First-principles data

| compound | system | method | remark | nearest-neighbour distance from the molecule's Ru to inhibitor H [Å] | precursor Ru height relative to the top of the undisturbed layer (highest heavy atom) [Å] | total Bader charge of the adsorbed molecule [e] |
|---|---|---|---|---|---|---|
| pristine (100) surface of TiN | bis(cyclopentadienyl)ruthenium adsorbed on a full inhibitor layer of acetic acid (bound by AcOH → C2H3O2* + ½ H2; 5.6 per nm²), surface cell area 1.78 nm² | r²SCAN+rVV10 | - | 3.01 | 2.7 | 0.02 |
| monoclinic ZrO2(-111), hydroxylated (4.5 bridging OH per nm²) | bis(ethylcyclopentadienyl)ruthenium adsorbed on a full inhibitor layer of 3-hexyne (bound by hexyne + H* → C6H11*; 3.0 per nm²), less one molecule per cell,, surface cell area 1.33 nm² | r²SCAN+rVV10 | the reference layer relaxed to a lower form | 2.97 | 0.7 | 0.03 |
| clean Cu(111) surface | bis(ethylcyclopentadienyl)ruthenium adsorbed on a full inhibitor layer of 1,3-dimethylimidazol-2-ylidene (bound by IMe → C5H7N2* + ½ H2; 3.4 per nm²), less one molecule per cell,, surface cell area 1.48 nm² | r²SCAN+rVV10 | - | 3.06 | 1.7 | 0.00 |